According to PBEsol, TlHgAsS3 (Cmce) has an energy of formation of -0.2 eV/atom.

At the MACE-MPA-0 (machine-learned potential) level, Sn2GeSiO8 (P2/m) shows an energy of formation of -2.0 eV/atom.

At the LDA level, La2PtGa (P2_1/m) (remark: doubtful: it includes the strain energy of another functional's geometry) shows an energy of formation of -0.8 eV/atom.

At the HSE06+D3(BJ) level, a two-dimensional structure of HfTaS2Se2 (C2/m) (number of layers: 1) (remark: doubtful: it includes the strain energy of another functional's geometry) shows an energy of formation of -1.2 eV/atom.